DFT results

Calculations on MoWS3Te in P3m1, No. 156 (-4.5% biaxial strain in the (0001) plane) with PBE+D3(BJ) yield an out-of-plane strain ε_⊥ for the (0001) orientation of 1.679 %.